Simulation summary

Crystal, Symmetry, Case, Method, Remark, Result
HfTi4VN6, "P4/mmm, #123", -, PET-OMAD-S (machine-learned potential), -, elastic constant C44 114.3 GPa; Poisson's ratio (Hill) 0.256; isotropic aggregate VP 8.017 km/s; transverse acoustic velocity vT in polycrystalline form 4.590 km/s; θD^el 715.0 K
VRu2Zn, "Fm-3m, #225", at 10 GPa, HISS+SOC, -, computed band-gap energy 0.00 eV
Sn2OFBr, "Cmme, #67", -, revM11, -, computed band-gap energy 7.32 eV
CaCdO2, "Pnma, #62", -, MACE-MPA-0 (machine-learned potential), -, mean atomic volume 14.2 Å3/atom
Zn2Pd3PtSi4, "C2, #5", -, DFT (PBEsol), -, isotropic aggregate VP 5.079 km/s; transverse acoustic velocity vT in polycrystalline form 2.480 km/s; θD^el 330.7 K
CePdBi, P63/mmc, -, PET-OMat-S (machine-learned potential), without LO-TO splitting, maximum zone-center phonon frequency (no LO-TO splitting) 157 cm^-1
ordered Ta0.5Nb0.5W, "C2/m, #12", on the lattice of TaW2Mo, r²SCAN+rVV10+SOC, -, density of states N(E) averaged over approximately EF ± 0.2 eV 0.695 states/eV per atom; average vF 6.409 10⁵ m/s
Pb5Se4Te, C2/m, -, HISS, -, incompressibility 51 GPa
Y2OsAgC, P4/mmm, -, r2SCAN meta-GGA, -, lowest zone-centre optic mode frequency (negative when imaginary) 49.98 cm^-1
Na2TiTeO6, "R-3, #148", -, RPA@r²SCAN, -, formation energy -2.10 eV per atom
ordered HgGaSe1.5Te0.5, "R3m, #160", on the lattice of In2Ga2Se3Te, r²SCAN+D3(BJ), -, average nearest-neighbor distance 2.524 Å; Hg-site bond length averaged over the 4 nearest neighbours 2.625 Å
InAl2NSb2, "Imm2, #44", -, DFT (PBEsol), -, density of states N(E) averaged over approximately EF ± 0.2 eV 0.103 states/eV per atom; modulus of rigidity (Hill average) 31.44 GPa; E_Hill 81.65 GPa; Poisson's ratio (Hill) 0.298; isotropic aggregate VP 4.630 km/s; transverse acoustic velocity vT in polycrystalline form 2.482 km/s
CuNbO3, "C2/m, #12", +1% biaxial strain in the (001) plane, r2SCAN meta-GGA, -, "E_strain 0.860 meV atom⁻¹; average in-plane normal stress (+ tensile, − compressive) 0.993 GPa"
KSnBrI2, "P21/m, #11", -, vdW-DF2, -, mean atomic volume 42.9 Å3/atom
Ti2N2O, I4/mmm, -, PET-OMAD-S (machine-learned potential), -, modulus of rigidity (Hill average) 42.41 GPa; E_Hill 117.7 GPa; elastic constant C11 232.8 GPa; elastic constant C12 161.2 GPa; elastic constant C13 136.5 GPa; elastic constant C33 234.4 GPa
SnC2N4, "Pn-3m, #224", -, GLLB-SC, doubtful, hole effective mass mh* harmonically averaged over directions 3.195 m₀
PtTeBr2, "P21/m, #11", -, DSH, -, computed band-gap energy 1.90 eV
TaNO, "I41md, #109", -, DFT (PBEsol), -, formation energy -1.96 eV per atom
CsKNaSb, P-3m1, -, HSE06 hybrid DFT, without LO-TO splitting, maximum zone-center phonon frequency (no LO-TO splitting) 143 cm^-1
Y2Ga3N5, "Imm2, #44", -, DFT (PBEsol), -, mean atomic volume 12.6 Å3/atom
TiSb2Rh9, P-3m1, on the lattice of TiV2Rh9, r²SCAN+SOC, -, computed band-gap energy 0.00 eV
BaGa2Se2Te2, Cccm, -, DFT (PBEsol), without LO-TO splitting, maximum zone-center phonon frequency (no LO-TO splitting) 258 cm^-1
NbOsSb, "F-43m, #216", -, DFT (PBEsol), doubtful: the gap is so narrow that the bands may be inverted, hole effective mass mh* harmonically averaged over directions 0.525 m₀
ordered Ga0.5Al0.5N, "P3m1, #156", at 12 GPa, GW (G0W0@PBE), -, computed band-gap energy 4.79 eV